We ran crystal optics for second-harmonic generation (r2SCAN's bands, shifted to HSE06's gap) on Tl3VO4 (P63) (wavelength: 1550) and found that its birefringence value (Δn) at λ = 1550 nm is 0.058 and its short-wavelength phase-matching limit of the SHG output is 925 nm. When chalcopyrite lithium indium ditelluride (wavelength: 1550) is calculated with crystal optics for second-harmonic generation (r2SCAN+rVV10's bands, shifted to HSE06's gap), the birefringence value (Δn) at λ = 1550 nm is 0.076 and the short-wavelength phase-matching limit of the SHG output is 910 nm.